Interstitial Si in alpha-quartz SiO2 in P3221 (charge +4, C1 symmetry) was studied in DFT-r2SCAN (remark: further local modes may be missing), where its average distance between the defect Si atom and 2 neighboring O atoms equals 1.575 Å and its total spin magnetic moment equals 0 μ_B.